{"compound": "Mg2CdTi3Ru3Ir3", "space_group": "Imm2, #44", "method": "PBEsol", "mean density of states in a window of roughly ±0.4 eV centred on EF [states/eV per atom]": 0.737, "modulus of rigidity (Hill average) [GPa]": 85.27, "E_Hill [GPa]": 224.7, "maximum phonon frequency at Γ (simulation cell) [cm-1]": 349.2, "mixing energy relative to MgTiRuIr and CdTiRuIr in the F-43m structure [meV atom⁻¹]": -2.828, "isotropic Poisson ratio (VRH)": 0.318}